{"compound": "NaAlSiTeSe2S", "space_group": "P1", "method": "r²SCAN+rVV10", "volume per atom [Å3/atom]": 27.2}
{"compound": "Na2Zr7N10(20-1)", "space_group": "C2/m", "method": "DFT (r2SCAN)", "γ_surf [J/m^2]": 1.24}
{"compound": "ZrFe2Si2", "space_group": "I4/mmm", "method": "DFT (r2SCAN)", "largest site-resolved magnetic moment [Bohr magnetons]": 2.55, "μ0M [T]": 0.83, "unsigned degree of spin polarisation at EF [%]": 36}
{"compound": "RbSc2Hf5N8", "space_group": "R-3m", "method": "DFT (r2SCAN)", "elastic shear modulus [GPa]": 127, "Young's modulus [GPa]": 312}
{"compound": "KVN2", "space_group": "R3", "method": "DFT (r2SCAN)", "E_f [eV atom⁻¹]": -0.83}
{"compound": "HgZn6Ga2S9Cl2", "space_group": "Imm2", "method": "r²SCAN+rVV10", "volume per atom [Å3/atom]": 21.3}
{"compound": "Hf3Ni6Si8", "space_group": "P4/mmm", "method": "DFT (r2SCAN)", "E_f [eV atom⁻¹]": -0.69}
{"compound": "K2PdSe2", "space_group": "Cmc21", "method": "r²SCAN+rVV10", "density [g/cm³]": 4.17, "E_hull (compound itself excluded from the hull) [meV/atom]": 22, "cohesive energy Ec [eV atom⁻¹]": 3.36}